Computed values

Task: estimate the r2SCAN+rVV10 result for the (010) surface of BaAu2SiTe4 (space group I222).
Answer: valence band maximum below the vacuum level 5.30 eV

Q: What does r2SCAN+rVV10 give for the (11-20) surface plane of ZnAlSbTe (space group R3m, no. 160)?
A: The valence band maximum below the vacuum level is 5.23 eV.

Task: estimate the DFT-r2SCAN result for the (001) surface plane of lead lanthanum oxide (Pb4La2O7) (space group P-1, no. 2).
Answer: valence band maximum below the vacuum level 4.94 eV

Q: What does DFT-r2SCAN give for the (111) surface of PaTa2B3O12 (space group C2/c)?
A: The valence band maximum below the vacuum level is 7.32 eV.

Task: estimate the r2SCAN+rVV10 result for the (101) surface plane of Ag6SiO4(SO4) (space group I41/amd, no. 141).
Answer: valence band maximum below the vacuum level 5.87 eV

Task: estimate the DFT-r2SCAN result for the (11-20) surface plane of hafnium tin oxide (HfSnO3) (space group R3m, no. 160).
Answer: valence band maximum below the vacuum level 5.12 eV

Q: What does DFT-r2SCAN give for the (110) surface plane of Sn4GePI (space group I-4, no. 82)?
A: The valence band maximum below the vacuum level is 4.80 eV.

Task: estimate the DFT-r2SCAN result for the (100) surface plane of Ag2CdGeS4 (space group Pna21, no. 33).
Answer: valence band maximum below the vacuum level 5.95 eV

Task: estimate the r2SCAN+rVV10 result for the (100) surface plane of Pd3P4S2 (space group P21/c, no. 14).
Answer: valence band maximum below the vacuum level 5.83 eV

Q: What does r2SCAN+rVV10 give for the (01-15) surface plane of bismuth mercury oxide (Bi2Hg3O6) (space group R-3c, no. 167)?
A: The valence band maximum below the vacuum level is 5.56 eV.

Q: What does DFT-r2SCAN give for the (100) surface of Li2Ti4O9 (space group P21/m)?
A: The valence band maximum below the vacuum level is 6.97 eV.

Task: estimate the DFT-r2SCAN result for the (001) surface of Y3InTe6 (space group I41/amd).
Answer: valence band maximum below the vacuum level 5.38 eV

Q: What does r2SCAN+rVV10 give for the (100) surface of CsAg (space group Fm-3m)?
A: The valence band maximum below the vacuum level is 3.58 eV.

Q: What does DFT-r2SCAN give for the (0001) surface plane of gallium aluminum oxide (Ga4Al2O9) (space group P-3c1, no. 165)?
A: The valence band maximum below the vacuum level is 6.82 eV.

Q: What does r2SCAN+rVV10 give for the (023) surface plane of karrooite (magnesium dititanate) (space group Cmcm, no. 63)?
A: The valence band maximum below the vacuum level is 7.14 eV.

Q: What does r2SCAN+U give for the (010) surface plane of melanotekite (Pb2Fe2Si2O9)?
A: The valence band maximum below the vacuum level is 5.38 eV.

Q: What does DFT-r2SCAN give for the (110) surface plane of magnesium gallium aluminum oxide (MgGaAlO4) (space group P4122, no. 91)?
A: The valence band maximum below the vacuum level is 6.50 eV.

Task: estimate the r2SCAN+rVV10 result for the (100) surface plane of sulfuryl dichloride (space group Fdd2, no. 43).
Answer: valence band maximum below the vacuum level 8.51 eV

Task: estimate the DFT-r2SCAN result for the (010) surface plane of HgGaAlGeAs4 (space group Pc, no. 7).
Answer: valence band maximum below the vacuum level 5.25 eV

Q: What does DFT-r2SCAN give for the (112) surface plane of yttrium protactinium oxide (YPaO4) (space group I41/amd, no. 141)?
A: The valence band maximum below the vacuum level is 6.60 eV.

Q: What does r2SCAN+rVV10 give for the (0001) surface plane of tin rhenium oxide (SnReO3) (space group R-3, no. 148)?
A: The valence band maximum below the vacuum level is 3.98 eV.

Q: What does DFT-r2SCAN give for the (100) surface plane of Cs5SiBiAs2 (space group P21/m, no. 11)?
A: The valence band maximum below the vacuum level is 1.76 eV.

Task: estimate the r2SCAN+rVV10 result for the (001) surface plane of potassium magnesium bismuth selenide (KMg2BiSe) (space group P21/m, no. 11).
Answer: valence band maximum below the vacuum level 2.98 eV

Task: estimate the r2SCAN+rVV10 result for the (0001) surface plane of cesium platinum iridium telluride (Cs2PtIr2Te6) (space group P-31m, no. 162).
Answer: valence band maximum below the vacuum level 1.34 eV

Q: What does DFT-r2SCAN give for the (010) surface plane of cesium iron aluminum fluoride (CsFeAl2F9) (space group C2/c, no. 15)?
A: The valence band maximum below the vacuum level is 3.57 eV.

Q: What does DFT-r2SCAN give for the (100) surface of Sc2Zr2GeO6(BO3)2 (space group C2)?
A: The valence band maximum below the vacuum level is 7.43 eV.

Task: estimate the r2SCAN+rVV10 result for the (10-12) surface plane of magnesium telluride (space group P6422, no. 181).
Answer: valence band maximum below the vacuum level 5.42 eV

Task: estimate the DFT-r2SCAN result for the (001) surface plane of lead bromide chloride (space group Pnma, no. 62).
Answer: valence band maximum below the vacuum level 6.91 eV

Task: estimate the DFT-r2SCAN result for the (110) surface plane of MgGa2GeN4 (space group Cmc21, no. 36).
Answer: valence band maximum below the vacuum level 5.13 eV

Task: estimate the DFT-r2SCAN result for the (0001) surface plane of barium tin antimonide (BaSn2Sb2) (space group R-3m, no. 166).
Answer: valence band maximum below the vacuum level 3.90 eV

Task: estimate the DFT-r2SCAN result for the (010) surface of MgAlSiP3 (space group Cc).
Answer: valence band maximum below the vacuum level 5.64 eV

Task: estimate the DFT-r2SCAN result for the (111) surface plane of cerium vanadium oxide (CeV4O12) (space group P4/nbm, no. 125).
Answer: valence band maximum below the vacuum level 8.63 eV